Compound & Symmetry & Case & Method & Remark & C$_Q$(¹⁴N) [MHz] & ∫(ρ↑ − ρ↓) dV over the atom's Voronoi cell [electrons] \\
\hline
w-AlN & - & nitrogen-site silicon (SiN), charge +2, spin 3/2, about C3v symmetry, nucleus: N with 4 Al at 1.84 to 1.91 Å, 3.17 Å from the atom with the most spin, mean of 6 alike & r2SCAN on HSE06 geometries & - & 0.23 & 0.069 \\
beta-Si$_3$N$_4$ & - & nitrogen-site germanium (GeN), charge 0, spin 1/2, on the N site with 3 Si at a mean 1.73 Å, about C3h symmetry, nucleus: N with 3 Si at 1.71 to 1.74 Å, 3.04 Å from the atom with the most spin, mean of 6 alike & r2SCAN on HSE06 geometries & this charge is never the stable one & -2.11 & 0.017 \\
wurtzite GaN & P63mc & vacancy of Ga, charge -2, spin 1/2, about Cs symmetry, nucleus: N with 4 Ga at 1.94 to 1.96 Å, 2.97 Å from the atom with the most spin, mean of 2 alike & r2SCAN on HSE06 geometries & - & -0.06 & 0.038 \\